Computed values

Q: What does r²SCAN on HSE06 geometries give for P on Si's site next to P on Si's site in beta-Si3N4 [P63/m] (charge +1, spin 1/2, about C1 symmetry, nucleus: N with 2 P at 1.58 to 2.08 Å and 1 Si at 1.73 Å, 2.08 Å from the atom with the most spin) (remark: this charge is never the stable one)?
A: The e²Qq/h (¹⁴N) is -2.72 MHz and the spin-up minus spin-down electron count in the atom's Voronoi cell is 0.205 electrons.